formula  case  method  remark  result  measured
I4/mmm Na2HgO2(001) on R-3m NaTmS2(0001)  -  r2SCAN+rVV10 with HSE06 band edges  4f levels left out  valence offset (film less substrate) -0.45 eV; conduction offset (film less substrate) -0.83 eV  -
CuGa$_2$ on top of In$_2$AsP(110)  -  r2SCAN with HSE06 band edges  this method failed its lab check  electron barrier 0.03 eV; hole barrier 0.72 eV  -
In in place of Al or Ga at the interface of Al0.25Ga0.75As on GaAs(001)  1.56×10¹⁴ per cm²  HSE  -  energy relative to the main interface site (in place of Ga, in the interior of GaAs) 0.03 eV; energy relative to the main interface site (in place of Ga, in the first atomic layer of GaAs) 0.01 eV; energy relative to the main interface site (in place of Ga, in the second atomic layer of Al0.25Ga0.75As) 0.00 eV; energy relative to the main interface site (in place of Ga, in the interior of Al0.25Ga0.75As) 0.00 eV  -
interface of Ga$_{0.1875}$In$_{0.8125}$As with Ga$_{0.8125}$Al$_{0.1875}$Sb, coherently strained to (001)-oriented InAs  -  HSE06+SOC  -  electron barrier from the first layer into the second 1.013 eV; hole barrier from the first layer into the second -0.465 eV; calculated first layer's gap 0.262 eV; calculated second layer's gap 0.810 eV  -
OsO2 on Si(111)  -  r²SCAN  -  interface energy -4.63 J/m²  -
As$_2$Te$_3$(201)/Sc$_2$S$_3$(001) interface  -  r2SCAN+rVV10  -  work of separation 0.33 J/m²; shortest distance across 3.04 Å; interface dipole -0.37 eV  -
Sb$_2$Te$_3$(0001)/AlP(110) interface  -  r2SCAN+rVV10  -  work of separation 0.34 J/m²; shortest distance across 2.93 Å; interface dipole -0.61 eV  -
Ca$_3$WO$_6$(010) grown on TlBr(110)  -  r2SCAN+rVV10 with HSE06 band edges  -  valence offset (film less substrate) -1.15 eV; conduction offset (film less substrate) 1.62 eV  -
crystalline W3TiC4 on amorphous HfSiO4  -  r2SCAN with HSE06 band edges  a learned potential made the glass; doubtful  hole barrier 4.174 eV  -
Pm-3m RuAl(110) on R-3m Sb2Te3(0001)  -  r2SCAN+rVV10  -  shortest distance across 2.61 Å; interface dipole 0.32 eV  -
Fm-3m MnO(100) on I-42m Cu2HgSiTe4(001)  -  r2SCAN+rVV10  -  work of separation 0.68 J/m²; shortest distance across 2.04 Å; interface dipole -0.67 eV  -
C substituting for Ge or Si at the SiO$_2$/Si$_{0.75}$Ge$_{0.25}$(001) interface  1.66×10¹⁴ per cm²  HSE  an idealized interface; this method failed its lab check  segregation energy (from the interior of Si0.75Ge0.25) -0.92 eV; potential step from the dopant (rise of SiO2's bands against Si0.75Ge0.25's) 0.01 eV  -
P-6m2 NbN(10-10) on Cmc21 Si2N2O(010)  -  r2SCAN+rVV10  this method failed a lab check: work of separation  work of separation 1.28 J/m²  -
B substituting for Ge or Si at the SiO$_2$/Si$_{0.5}$Ge$_{0.5}$(001) interface  1.62×10¹⁴ per cm²  HSE  energies inside the insulator are largely the cost of charging the slab; an idealized interface; this method failed its lab check  energy relative to the main interface site (in place of Si, in the interior of Si0.5Ge0.5) 0.23 eV; energy relative to the main interface site (in place of Si, in the second atomic layer of Si0.5Ge0.5) 0.05 eV; energy relative to the main interface site (in place of Ge, in the second atomic layer of Si0.5Ge0.5) 0.00 eV  -
amorphous Ca$_2$Nb$_2$O$_7$/4H-SiC gate stack  -  r2SCAN with hybrid band edges  a learned potential made the glass; this method failed a lab check: barrier for electrons  electron barrier -0.298 eV  -
Ni(111) on ZrO2(101) (tetragonal zirconia structure)  -  r2SCAN+rVV10 with HSE06 band edges  -  electron barrier 1.93 eV  Ni on ZrO2: Schottky barrier for electrons = 3.2 eV (ALD film on (100) Si, internal photoemission)